Computed values

cubic HfAuAl in F-43m, cubic, biaxially strained by +0.5% in the (001) plane
functional: r2SCAN
strain energy E_s: 0.650 meV/atom
mean biaxial stress (tension positive): 1.035 GPa

tetragonal CuSbN2 in I-42d, tetragonal
functional: PBEsol
remark: without LO-TO splitting
highest optical phonon frequency at Γ: 604 cm-1